Calculated properties

With r²SCAN, we obtain for Hf2ZrGeO8 in Pm a direction-averaged hole mass mh (harmonic mean) of 2.898 m0. With LAK, we obtain for C5H5NTe3 in P-1, No. 2 a direction-averaged hole mass mh (harmonic mean) of 1.020 m0.